Simulation summary

We ran DFT-PBEsol on a neutral C interstitial in Y6Si2PTe3 (C2/m) (36-atom cell) and found that its D(E) averaged from about 0.4 eV below to about 0.4 eV above EF is 0.274 states/eV per atom.
We ran HISS on W(Si) in niobium silicide (Nb5Si3) (P63/mcm, hexagonal) (5.56% W substitution) and found that its D(E) averaged from about 0.4 eV below to about 0.4 eV above EF is 0.386 states/eV per atom.
We ran DFT-PBEsol on Ag(Cu) in tetragonal CuCr2O4 (I41/amd, tetragonal) (1 in every 4 substituted) and found that its D(E) averaged from about 0.4 eV below to about 0.4 eV above EF is 0.520 states/eV per atom, its degree of spin polarisation around EF is 98.11 %, its net magnetic moment of the simulation cell (spin only) is 20 μB and its maximum atom-resolved spin moment is 2.294 μB.
When CdAg5Al10 intermetallic (Imm2, orthorhombic) (intermediate pair) is calculated with DFT (r2SCAN) (remark: doubtful), the D(E) averaged from about 0.4 eV below to about 0.4 eV above EF is 0.352 states/eV per atom.